## H-terminated Si(110) (one H per surface Si) after addition of 1.6 HCl per nm², recoil ejection of H from the surface, T = 0 K, cell area A = 1.25 nm², E_recoil = 4.086 eV, outward and ⊥ surface, H bound to 1 surface Si, height −1.12 Å relative to the topmost atom, single trajectory
r2SCAN molecular dynamics results
normal translational energy En of H at time 1.95 fs: 3.77 eV
normal translational energy En of H at time 4.07 fs: 2.70 eV
normal translational energy En of H at time 6.24 fs: 1.48 eV
normal translational energy En of H at time 10.89 fs: 0.42 eV
normal translational energy En of H at time 17.52 fs: 0.18 eV
normal translational energy En of H at time 27.1 fs: 0.13 eV